{"formula": "Cu solute at the bcc Mo Σ17(530)[001] STGB", "case": "substituted for Mo, areal solute concentration 3.46 atoms/nm²", "xc": "r²SCAN", "nearest-neighbour Cu–Mo spacing (minimum) [Å]": 2.43, "Bader partial charge on the Cu solute [e]": -0.57, "dilation normal to the GB plane relative to the clean GB [Å]": -0.16}